First-principles data

Task: estimate the DFT-r2SCAN result for Zn4S3Se (space group Pmm2, no. 25).
Answer: atomic volume 20.3 Å^3/atom

Q: What does DFT-PBEsol give for neutral Mo on the Ir site in Mo-Ir-Pt compound Mo6IrPt (space group Pm-3, no. 200) (32 atoms per supercell)?
A: The average outward relaxation of the first-neighbor shell around the defect is 0.008 Å and the maximum atomic displacement in the host lattice is 0.013 Å.

Q: What does Stillinger-Weber (force field) give for the cadmium zinc telluride Cd2ZnTe3 (space group C2, no. 5)?
A: The B0 is 46 GPa.

Task: estimate the DFT-PBEsol result for the (11-20) face of titanium tantalum carbide TiTaC (space group P3m1, no. 156) (7.6 Å thick layer).
Answer: electron work function 3.43 eV